First-principles data

Ta substituting for Si at the coincidence interface of Si-terminated CoSi2(111) with Ta-terminated WC-type TaN(0001), substitutional at the most loosely packed Si site, 0.86 nm² per solute, 7:12 supercell matching, rotation 10.9°, in-plane strain in TaN of -2.2% and -2.2%
functional: r2SCAN
remark: not checked against measurements; an idealized interface, with no sites tried inside the TaN
E_seg vs. substitutional solute in bulk CoSi2 (E_seg < 0: segregation favored): 1.42 eV

substitutional Cl on the Si site at the Si-terminated CoSi2(111)/Ru(0001) coincidence interface, occupying the Si lattice site 1.0 Å from the boundary plane, 0.86 nm² of interface per impurity atom, 7:13 surface cell coincidence, in-plane misorientation 5.2°, Ru slab strained by 2% and 2%
functional: r2SCAN
remark: not checked against measurements; an idealized interface, with no sites tried inside the Ru
E_seg vs. substitutional solute in bulk CoSi2 (E_seg < 0: segregation favored): -0.43 eV